With rev-vdW-DF2, we obtain for Cu(111) with adsorbed SbBr3 and no other surface species or termination layer (coverage 1.14 per nm², intact) (remark: at best metastable, as a reacted form is lower in r2SCAN+rVV10) a minimum Br-Cu distance between adsorbate Br and surface Cu of 2.57 Å.